Calculated properties

- Mo3Sb2O12 [Pbcn], (010) surface: r²SCAN ionization energy 8.30 eV
- Mo17FeSi36 [P4/mmm]: r²SCAN magnetic moment 0.00 μB per atom
- Ti4Sb2Se3S8 [P-1, #2]: r²SCAN+rVV10 formation energy -1.11 eV per atom
- PdAuBi3 [Pm, #6]: r²SCAN+rVV10 Young's modulus 40 GPa